Simulation summary

crystal	space group	case	functional	remark	result
Co<sub>6</sub>TaW	P-6m2, #187	Ni-for-Co substitution (NiCo) (site 2 of 2), under +0.75% of biaxial strain in the (0001) plane, 16.7% Ni	LDA	-	lattice constant a 5.070 Å; lattice constant c 4.027 Å; mean distance from the doped site to its 12 nearest neighbours 2.507 Å; change in volume per atom 0.279 %
SnSi4C5	P3m1	neutral Si vacancy (site 4 of 4), 30-atom cell, from the pure elements	GGA-PBE	-	defect formation energy 7.27 eV
YLuCl6	C2	-	r²SCAN	doubtful: it includes the strain energy of another functional's geometry	energy of formation -2.60 eV per atom
FeS<sub>4</sub>Ti<sub>2</sub>	C2/m, #12	-	RPBE	-	density of states within about 0.2 eV of the Fermi level 0.518 states/eV per atom
Ge<sub>2</sub>Si	Pmn2<sub>1</sub>, #31	neutral Si-site vacancy (VSi) (site 1 of 2), 24-atom cell, Ge-rich	PET-OMat-S (machine-learned potential)	-	defect formation energy 2.48 eV
LaFe4P12	Im-3	-	GGA-PBE	-	density of states within about 0.4 eV of the Fermi level 0.290 states/eV per atom
MoO<sub>5</sub>Sn	P2<sub>1</sub>/m, #11	free-standing 2D crystal, 2 layers	HSE06@PBE	-	calculated band gap 4.13 eV
Al<sub>3</sub>Cu<sub>2</sub>	P-3m1, #164	(10-10) slab, 10.8 Å film	GGA-PBE	-	surface energy 1.37 J/m²
Au<sub>2</sub>Br<sub>5</sub>IRb<sub>2</sub>	P1, #1	-	GGA-PBEsol	-	volume 33.5 Å³ per atom
L10 NiZn	P4/mmm, #123	(110) slab, 7.7 Å film	WC	-	work function 4.42 eV
HgSO4	-	Au substituting for Hg in a sheet, 1 in 4	HSE06@PBE	-	electron affinity 6.15 eV
fcc Ir	Fm-3m	(110) surface, 5.5 Å film	PET-MAD-S 1.6 (machine-learned potential)	-	surface energy 3.09 J/m²
Al	Fm-3m	(111) surface, 6.9 Å film	WC	doubtful	density of states within about 0.2 eV of the Fermi level 0.349 states/eV per atom
BaYbPBr	R3m	(11-20) surface, 6.7 Å film	GGA-PBE	4f levels left out	ionization potential 3.14 eV
CoNi<sub>2</sub>Pt<sub>2</sub>	Imm2, #44	-	PET-OMat-S (machine-learned potential)	-	shear modulus (Hill average) 83.06 GPa; Young's modulus (Hill average) 219.2 GPa; Poisson's ratio (Hill average) 0.320; longitudinal speed of sound in a polycrystal 4.647 km/s; transverse speed of sound in a polycrystal 2.392 km/s; elastic Debye temperature 339.5 K
AlInSTe	C2, #5	-	revTPSS	doubtful: the gap is so narrow that the bands may be inverted	mean electron mass 0.36 electron masses
monoclinic indium(II) selenide	-	free-standing 2D crystal, 1 layer	PBE+D3	-	ionization potential 5.48 eV
Al<sub>2</sub>GaInN<sub>4</sub>	I-4, #82	(100) slab, 11.4 Å film	GGA-PBEsol	-	electron affinity 4.43 eV
L10 NiPt	P4/mmm	-	GGA-PBEsol	-	volume 12.8 Å³ per atom
Ba<sub>2</sub>LaO<sub>6</sub>Ta	R-3, #148	neutral O-site vacancy (VO), 30-atom cell, from the pure elements	RPBE	doubtful: it includes the strain energy of another functional's geometry	defect formation energy 6.39 eV
AlGaN<sub>2</sub>	R-3m, #166	(11-20) slab, 8.9 Å film	MACE-MPA-0 (machine-learned potential)	-	surface energy 1.86 J/m²
As<sub>3</sub>Ga<sub>4</sub>Sb	P-43m, #215	-	PET-OMat-S (machine-learned potential)	-	volume 25.4 Å³ per atom
AsSbBrCl2I3	-	sheet	r²SCAN	doubtful	ionization potential 7.02 eV
Be<sub>3</sub>MgO<sub>4</sub>	Cm, #8	(010) slab, 4.3 Å film	GGA-PBE	-	electron affinity 2.18 eV
SrSbSe2F	P4/nmm	sheet, 1 layer	PBE+D3(BJ)	-	energy of formation -1.68 eV per atom
Pb<sub>7</sub>S<sub>5</sub>Te<sub>2</sub>	P-1, #2	Cu-for-Pb substitution (CuPb) (next to 5 S and 1 Te), 1 in 14	r²SCAN	-	calculated widest gap near the Fermi level 0.808 eV; calculated gap between filled and empty levels 0.000 eV
Ti2N2O	Cmc21	(010) surface, 12.1 Å film	GGA-PBE	-	electron affinity 2.76 eV
Ge<sub>3</sub>Si	Cmcm, #63	-	LDA	-	energy of formation 0.01 eV per atom
NiAs-type IrSn	-	(10-10) slab, 6.9 Å film	GGA-PBEsol	-	density of states within about 0.2 eV of the Fermi level 0.482 states/eV per atom
B<sub>3</sub>N<sub>2</sub>P	R32, #155	O-for-N substitution (ON) (site 2 of 2), 1 in 12	PBE+D3	-	calculated widest gap near the Fermi level 1.392 eV; calculated gap between filled and empty levels 0.000 eV
Al<sub>2</sub>As<sub>2</sub>Ga<sub>3</sub>InN<sub>4</sub>	P1, #1	-	AM05	doubtful: it includes the strain energy of another functional's geometry	energy of formation -0.50 eV per atom
Ge2SiC	P3m1	-	GGA-PBEsol	-	density of states within about 0.2 eV of the Fermi level 0.153 states/eV per atom; mean Fermi velocity 4.151 10⁵ m/s